Computed values

| crystal | space group | system | theory | remark | result |
|---|---|---|---|---|---|
| tantalum tetratelluride (TaTe₄) | P4/mcc | r2SCAN-optimized geometry | LAK + Boltzmann transport with a constant relaxation time | the same calculation in r2SCAN missed its lab check on Hall coefficients for a constant mean free path; without dispersion, so weakly bound layers or chains may lie too far apart; so anisotropic that a polycrystal's value can lie far from the mean | ordinary Hall coefficient R0 at 295 K in a weak field parallel to a (negative for electron-like carriers) -6.40 ×10⁻¹⁰ m³/C; 295 K low-field ordinary Hall coefficient (B along c, electrons negative, holes positive) -33.2 ×10⁻¹⁰ m³/C; ordinary Hall coefficient R0 in the weak-field limit at 295 K, averaged over directions (negative for electron-like carriers) -15.3 ×10⁻¹⁰ m³/C |
| Si(GeH₃)(SiH₃)(OH)-H + CH3CO3H reaction in water (Si-H bond oxidation, SiGe cluster model) | - | stepwise oxidation mechanism, 3 additional explicit waters, etchant concentration 1 mol/L | PBE0-D3(BJ)/SMD//B3LYP-D4 | this method missed its lab check; in ωB97M-V/SMD it lies below a neighboring minimum, so is no barrier from that side | Gibbs free energy of the first transition state (Si-O bond formation and 2 H transfers) relative to the separated reactants at 25 °C 65.4 kJ/mol; ΔG‡ of TS2 (2 H transfers) measured from the separated reactants at 25 °C 66.6 kJ/mol |
| wurtzite zinc oxide | P6₃mc | Pd incorporated on the Zn sublattice, growth conditions chosen to minimise the dopant's formation energy, chemical potentials of -0.08 eV (Pd) and -2.18 eV (Zn) referenced to the elements | r2SCAN with HSE06 band edges | not checked against measurements | energy of formation for net charge +1 with the electron chemical potential at the VBM 0.77 eV; energy of formation for net charge 0 with the electron chemical potential at the VBM 2.21 eV; energy of formation for net charge -1 with the electron chemical potential at the VBM 4.67 eV; defect formation energy E^f for a mid-gap Fermi level 2.04 eV |
| a-InGaZnO₄ surface, OH coverage 6.9 nm⁻² | - | reaction O-Ga(NMe2)2* + H2O → O-Ga(NMe2)(OH)* + HNMe2 (co-reactant's ligand exchange; following O-H* + Ga(NMe2)3 → O-Ga(NMe2)2* + HNMe2; the grafted Ga is bonded to one O and one OH of the surface), slab model with a 1.16 nm² lateral cell | r2SCAN+rVV10 | this method missed its lab check on barriers; a higher saddle may lie on the way; a lower path may exist; one patch of a glass that a learned potential made | activation barrier relative to the adsorbed state 0.68 eV; transition state energy with respect to the isolated reactants 0.00 eV; Ea,rev (from adsorbed products) 0.53 eV |
| surface reaction TiF₄* + AlI₂* ⟶ AlFI₂* + TiF₃* on the Al-terminated Al₃Ti(110) slab | - | - | harmonic transition-state theory on optB88-vdW//rev-vdW-DF2 | the same calculation in rev-vdW-DF2 missed its lab check on barriers | log10 of the site-normalized forward rate constant in s⁻¹ at unit coverages, 200 °C 6.3; log10 of the site-normalized forward rate constant in s⁻¹ at unit coverages, 300 °C 7.5; log10 of the site-normalized forward rate constant in s⁻¹ at unit coverages, 400 °C 8.4; log10 of the reverse rate constant in s⁻¹ at 300 °C, per site at unit coverages 11.4 |
| gaseous GaFBr2 | - | name: dibromofluorogallium | PBE0-D3(BJ)//ωB97X-D3(BJ) | - | ionisation energy (vertical) 10.95 eV |
| α-cristobalite SiO2(101) with 4.9 single silanols per nm² | - | etch step (*O)TiF3 + HF(g) + H2O(g) → *OH + H2O(g) + TiF4(g) (HF breaking the last Ti-O back bond, with H2O as the proton's relay; once the site has reacted with 2 HF; Ti in place of the reacting Si atom; the site also has a dative bond to *OH), 1.63 nm² cell | HSE06-D3(BJ)//r2SCAN+rVV10 | - | calculated initial thin-slab band gap including surface states 5.86 eV; highest occupied level of the slab relative to the vacuum level before reaction -9.14 eV; position of the slab's lowest empty level prior to reaction, with the vacuum level set to zero -3.28 eV; calculated band gap Eg of the thin slab after reaction (surface states included, any gas-phase product removed) 7.46 eV; E_HOMO of the reacted slab (E_vac = 0, any gas product removed) -8.91 eV; position of the slab's lowest empty electronic level after the step and loss of any gaseous product (vacuum level set to zero) -1.45 eV |
| amorphous indium zinc oxide with an atomic In:Zn ratio of 1:1 | - | In atom (bonded to 6 O; to 5 O without the defect; 2.91 Å from the defect) at interstitial H (charge +1; as a hydroxyl; nearest metals In at 2.5 Å, In at 2.6 Å, In at 2.9 Å, In at 3.2 Å and Zn at 3.2 Å) | LAK on r2SCAN geometries | such values missed their lab check, which had only other elements; a learned potential made the glass; includes a lasting rearrangement of the glass | ¹¹⁵In quadrupolar coupling constant C_Q -238 MHz |
| Me-amd adsorbed on Al-terminated θ-CuAl2(001) precovered with 8.2 N per nm² | - | 1.46 nm² cell, Me-amd: N,N'-dimethylacetamidinate | optB88-vdW//rev-vdW-DF2 | the same calculation in rev-vdW-DF2 missed its lab check on clean surfaces; the surface itself rearranges; the search may have missed a lower arrangement of the layer; may include a further rebuilding of the surface | formation energy w.r.t. CH₄(g) + NH₃(g) + H₂(g) 2.22 eV; ΔE_ads relative to the clean surface (positive = weaker adsorption) 0.03 eV |
| a-WO₃ surface (4.1 OH nm⁻²) representing the native oxide of tungsten | - | inhibitor layer of acetic acid (bound by AcOH + OH* → C2H3O2* + H2O), 1.46 nm² of surface per supercell | ωB97M-V//r2SCAN+rVV10 | r2SCAN+rVV10 missed its lab check on layers' densities and losses; one patch of a glass that a learned potential made | reaction energy per added molecule from 0 to 0.7 per nm² -0.18 eV; reaction energy per added molecule from 0.7 to 1.4 per nm² 0.07 eV; reaction energy per added molecule from 1.4 to 2 per nm² 0.04 eV; reaction energy per added molecule from 2 to 2.7 per nm² 0.12 eV |
| atomic H adsorbed on bare Ti(0001) | - | coverage 0.84 per nm² | RPBE | the same calculation in r2SCAN+rVV10 missed its lab check; the slab's magnetism is unchecked | Ead (negative values indicate attraction to the surface) -3.27 eV; ΔE_ads relative to ½ H₂(g) -0.98 eV |
| indium arsenide (InAs) | F4̄3m | stretched along [100], otherwise unconstrained | DFT-r2SCAN | - | deformation energy ΔE at 30% strain in tension 416.6 meV atom⁻¹; deformation energy ΔE at 32.5% strain in tension 475.4 meV atom⁻¹; deformation energy ΔE at 35% strain in tension 533.4 meV atom⁻¹; deformation energy ΔE at 37.5% strain in tension 588.1 meV atom⁻¹ |
| CH₃C(CH₂)N* + O* → CH₃C(CH)N* + OH* on Co(0001) | - | - | harmonic transition-state theory on rev-vdW-DF2 | this method missed its lab check on barriers | log10 of the site-normalized forward rate constant in s⁻¹ at unit coverages, 200 °C 2.4; log10 of the site-normalized forward rate constant in s⁻¹ at unit coverages, 300 °C 4.3; log10 of the site-normalized forward rate constant in s⁻¹ at unit coverages, 400 °C 5.6; log10 of the reverse rate constant in s⁻¹ at 300 °C, per site at unit coverages 6.3 |
| amorphous In-Ga-Zn-O (In:Ga:Zn = 1:4:1) | - | In atom (neighbours O at 2.17, 2.19, 2.21, 2.29, 2.29 and 2.34 Å; nearest metal Ga at 3.18 Å; 2.3 Å from the defect) at an O vacancy holding one H (charge 0; as H on metal; the missing O was bonded to 1 In, 2 Ga and 1 Zn; nearest metals Ga at 1.8 Å, Zn at 2.1 Å, In at 2.3 Å, Ga at 2.5 Å and Ga at 3.5 Å) | HSE06 on r2SCAN geometries | a learned potential made the glass; it may ionize in a larger cell; this form is never the stable one in HSE06 | site-projected s spin magnetisation (PAW sphere) 0.008 electrons; α minus β p-electron population in the atom's PAW sphere 0.002 electrons; d-orbital spin population in the atom's PAW sphere 0.000 electrons |
| gas-phase reaction Al(C2H5)2(EtCp) → Al(cyclo[C(CH2)CHCHCHCH])(C2H5)2 + CH3 | - | - | a collision-limit estimate on PBE0-D3(BJ) with Lindemann falloff | not checked against measurements | log10 of the upper limit to the rate constant in s⁻¹ at 300 °C in 100 Pa of N₂ -8.9 |
| gaseous BiMe⁺ | - | doublet, cation of: methylbismuth | ωB97X-D3(BJ) | - | r(Bi-C) 2.182 angstrom |
| free-standing HfO₂ slab (parent phase: antipolar orthorhombic Pbca, orientation: (211), cation layers: 4) | - | Miller indices referred to a 10.0 × 5.2 × 5.0 Å cell, clean surface | r2SCAN+rVV10 | not checked against measurements | diagonal component of the surface stress tensor along the 7.25 Å cell edge (tension positive) 4.00 N/m; surface stress in the in-plane direction orthogonal to the 7.25 Å edge of the surface cell (positive values tensile) 4.06 N/m; absolute off-diagonal component of the surface stress tensor, with one axis along the 7.25 Å cell edge 0.14 N/m |
| a single Mo adatom at a close-packed step of Rh(100) | - | - | DFT-PBEsol | - | distance to the closest Rh atom at the foot of the step 2.41 angstrom; Bader atomic charge at the step foot 0.79 e; absolute value of the Hirshfeld magnetic moment at the step's foot 0.00 μB |
| CH₃CH₂OH* + Cl* → CH₃CH₂O* + HCl* on Cu(111) | - | - | r2SCAN+rVV10//rev-vdW-DF2 | the same calculation in rev-vdW-DF2 missed its lab check; a lower minimum lies just before the saddle | transition-state energy relative to the separately adsorbed reactants 1.19 eV |
| SiIN(C(CH₃)(NCH₃))(CH₃)(ad) on the (100) face of delta-phase Ni₂Si ending in a layer of Ni (b axis shortest, c axis longest) | - | - | optB88-vdW//rev-vdW-DF2 | the same calculation in rev-vdW-DF2 missed its lab check; an adsorbate has partly split | formation energy w.r.t. CH₄(g), NH₃(g), SiH₄(g), HI(g) and H₂(g) 0.62 eV |
| freestanding (001)-oriented brookite (Pbca) TiO₂ film 6 cation layers thick | - | Miller indices referred to a 9.2 × 5.4 × 5.1 Å cell, 1 NH₃ adsorbed per 50 Å² surface cell on each side | r2SCAN+rVV10 | not checked against measurements | avg. cation Bader charge, cation layer no. 1 from surface, avg. of both faces 2.28 e; avg. cation Bader charge, cation layer no. 2 from surface, avg. of both faces 2.34 e; avg. cation Bader charge, cation layer no. 3 from surface, avg. of both faces 2.35 e |
| isolated neutral Li–Al diatomic system | - | lowest electronic state identified | scalar-relativistic r2SCAN | - | HOMO energy at 0.6 Å -5.27 eV; HOMO energy at 0.7 Å -5.33 eV; HOMO energy at 0.8 Å -5.34 eV; HOMO energy at 0.9 Å -5.28 eV; HOMO energy at 1 Å -5.15 eV; HOMO energy at 1.1 Å -4.97 eV |
| bare Mo(110) surface | - | reaction Mo(CO)6 → Mo(CO)5* + CO* at a full inhibitor layer of (dimethylamino)trimethylsilane (bound by SiMe3(NMe2) → SiC5H14N* + ½ H2; 2.0 per nm²), less one molecule per cell,, 1.54 nm² periodic slab, gas held at 10 Pa | transition-state theory on r2SCAN+rVV10 | not checked against measurements; from a constrained structure, not a true saddle; with estimated vibrations | log10 of the reverse rate constant in s⁻¹ at 250 °C 10.6; log10 of the gross forward rate per site in s⁻¹ at 250 °C, not corrected for the reverse reaction 4.2 |
| bare Ru(0001) surface | - | tricarbonyl(trimethylenemethane)ruthenium adsorbed on a full inhibitor layer of butylamine (bound by BuNH2 → C4H10N* + ½ H2; 2.5 per nm²), 1.57 nm² of surface per supercell | r2SCAN+rVV10 | it binds more strongly between the inhibitors | closest-contact distance r_min from adsorbate H to inhibitor H 2.08 angstrom; vertical distance of the precursor's Ru above the undisturbed layer's highest heavy atom 1.7 angstrom; net Bader charge of the adsorbed molecule -0.04 e |
| wurtzite GaN | P63mc | P on N's site next to interstitial N, in its lowest form at each charge | DFT-r2SCAN | not checked against measurements | relaxation volume (charge state +1, electron reservoir at the VBM) 18.8 Å^3; relaxation volume for q = +1, EF at the CBM 24.5 Å^3; slope of defect formation energy vs. (001) biaxial tensile strain, charge state +1, Fermi level at VBM -456 meV/%; minimum ∂E_form/∂ε over orientations, uniaxial tension along [100] with lateral relaxation, charge state +1, Fermi level at Ev -206 meV/%; formation energy change per unit tensile strain under [100] uniaxial stress, highest value over orientations, q = +1, EF at the valence band maximum -84 meV/% |
| gaseous EtPO3H2 | - | name: ethylphosphonic acid | ωB97M-V//ωB97X-D3(BJ) | not checked against measurements | adiabatic ionisation energy 10.02 eV |
| Si3N4 | - | recoiling Si atom, β-Si3N4 structure, bonded to 4 N, 182-atom cell at 0 K, kicked about 3° off [10-10], 51° from pointing at a bonded neighbour, on a line that passes 1.1 Å from the Si atom 2.8 Å ahead, one trajectory after a recoil of 35.7 eV | DFT-r2SCAN | not checked against measurements | trajectory's peak potential energy above that of the defect-free crystal 28.17 eV |
| solid In2(C6H12NO)2(Me)4 (C6H12NO has SMILES CC([O-])=NC(C)(C)C) | - | molecular crystal, space group P-1, hypothetical packing copied from the Al analogue | rev-vdW-DF2 | this method missed its lab check on differences between like compounds; melting and decomposition are ignored; this method overstates metal-organics' vapor pressures, on average over tenfold; this functional's sublimation energies depend on the pseudopotentials | common logarithm of the equilibrium vapor pressure in Pa at 25 °C -0.3; common logarithm of the equilibrium vapor pressure in Pa at 75 °C 2.1; common logarithm of the equilibrium vapor pressure in Pa at 125 °C 3.9; equilibrium sublimation temperature at p = 1 Torr 348 K |
| gas-phase negative ion formation via e⁻ + NbOBr₂ → NbOBr⁻ + Br | - | - | r2SCAN-D4//ωB97X-D3(BJ) | not checked against measurements | thermochemical onset at 0 K 2.56 eV |
| zinc-blende GeSi | - | Cu incorporated on the Ge sublattice, ordered approximant, net defect charge -1 e, e-ph scattering omitted | r2SCAN + T-matrix and Boltzmann transport | this method missed its lab check on dopants that give free carriers; rough, as it's largely extrapolated to long waves; rough, as its electronic state depends on the k-points; the real, disordered material conducts heat much less well; sensitive to a small gap between the defect's levels | κph (T = 300 K, n_def = 1 × 10²¹ cm⁻³) 8.30 W m-1 K-1 |
| gas-phase abstraction Rh(MeCp)(chd) + H → Rh(cyclo[C(CH2)CHCHCHCH])(chd) + H2 | - | chd: 1,3-cyclohexadiene | PBE0-D3(BJ)//ωB97X-D3(BJ) | the same calculation in ωB97M-V missed its lab check on activation energies | activation enthalpy at 298 K relative to the separated reactants on the doublet surface 12.1 kJ/mol |
| e + CuCl₂ → Cl + CuCl+ + 2e (dissociative ionization, gas phase) | - | - | CCSD(T)//ωB97X-D3(BJ) | not checked against measurements | thermochemical onset at 0 K 12.61 eV |